First-principles data

We ran r²SCAN (VASP, relaxed) on substitutional As on Si site 4 of plane 4, with 4 Si nearest neighbors, in sample 9 of an amorphous Ti₀.₅₀Si₀.₅₀ contact to Si and found that its segregation energy E_seg from the bulk is -0.0448 eV, its electron Schottky barrier shift ΔφBn is -0.323 eV and its added volume ΔV from the dopant is 4.44 Å^3.
When substitutional Se on Si site 4 of plane 3, with 4 Si nearest neighbors, in sample 14 of an amorphous Ti₀.₅₀Si₀.₅₀ contact to Si is calculated with r²SCAN (VASP, relaxed), the segregation energy E_seg from the bulk is -1.69 eV, the electron Schottky barrier shift ΔφBn is -0.338 eV and the added volume ΔV from the dopant is 8.05 Å^3.
We ran HSE06+SOC on P for Si in plane 2 (site 2, with 1 Ti and 4 Si as neighbours) at a contact of amorphous Ti0.50Si0.50 on Si, sample 7 and found that its segregation energy E_seg from the bulk is -0.814 eV and its electron Schottky barrier shift ΔφBn is -0.160 eV.
We ran r²SCAN (VASP, relaxed) on interstitial B in the amorphous film of an a-Ti₀.₅₀(Si,Ge)0.50/Si₀.₅Ge₀.₅ contact (site 3, 3 Ti, 4 Ge and 1 Si neighbors, sample 16) and found that its segregation energy E_seg from the bulk is 0.0926 eV, its electron Schottky barrier shift ΔφBn is 0.0185 eV and its added volume ΔV from the dopant is 9.91 Å^3.
When Se for Si in plane 3 (site 2, with 1 Ge and 3 Si as neighbours) at a contact of amorphous Ti0.33(Si,Ge)0.67 on Si0.5Ge0.5, sample 4 is calculated with HSE06 (VASP, unrelaxed), the segregation energy E_seg from the bulk is -0.246 eV and the electron Schottky barrier shift ΔφBn is -0.292 eV.
We ran r²SCAN (VASP, relaxed, force limit: 0.01, spin orbit: False) on the Sn-doped a-Ti₀.₃₃Si₀.₆₇ contact on Si (sample 3, dopant on Si site 1 in the film, next to 4 Si) and found that its segregation energy E_seg from the bulk is -0.338 eV, its electron Schottky barrier shift ΔφBn is 0.0318 eV and its added volume ΔV from the dopant is 8.28 Å^3.
We ran r²SCAN (our DFT code, unrelaxed) on sample 2 of the junction between amorphous Ti₀.₅₀Ge₀.₅₀ and the underlying Ge with one B atom in an interstice of the film (site 1, coordination shell of 3 Ti and 5 Ge) and found that its segregation energy E_seg from the bulk is -0.623 eV and its electron Schottky barrier shift ΔφBn is -0.0944 eV.
We ran PET-MAD (a learned potential, unrelaxed) on interstitial In in the amorphous film of an a-Ti₀.₅₀(Si,Ge)0.50/Si₀.₅Ge₀.₅ contact (site 1, 1 Ti, 4 Ge and 5 Si neighbors, sample 14) and found that its segregation energy E_seg from the bulk is 6.30 eV.
When C_Si at the a-Ti₀.₅₀Si₀.₅₀/Si contact (sample 3, plane 1, site 3, neighbours: 4 Ti, 3 Si) is calculated with r²SCAN (VASP, relaxed), the segregation energy E_seg from the bulk is -0.159 eV, the electron Schottky barrier shift ΔφBn is 0.132 eV and the added volume ΔV from the dopant is -14.7 Å^3.
We ran HSE06+SOC on substitutional B on Si site 1 of plane 5, with 4 Si nearest neighbors, in sample 1 of an amorphous Ti₀.₅₀Si₀.₅₀ contact to Si and found that its segregation energy E_seg from the bulk is -0.815 eV and its electron Schottky barrier shift ΔφBn is 0.914 eV.
When Sb_Si at the a-Ti₀.₃₃(Si,Ge)0.67/Si₀.₅Ge₀.₅ contact (sample 4, plane 1, site 2, neighbors: 2 Ti, 2 Ge, 2 Si) is calculated with PET-MAD (a learned potential, unrelaxed), the segregation energy E_seg from the bulk is -0.224 eV.
When Sb_Si at the a-Ti₀.₅₀Si₀.₅₀/Si contact (sample 23, plane 2, site 3, neighbours: 2 Ti, 3 Si) is calculated with r²SCAN (VASP, relaxed), the segregation energy E_seg from the bulk is -0.666 eV, the electron Schottky barrier shift ΔφBn is -0.237 eV and the added volume ΔV from the dopant is 9.30 Å^3.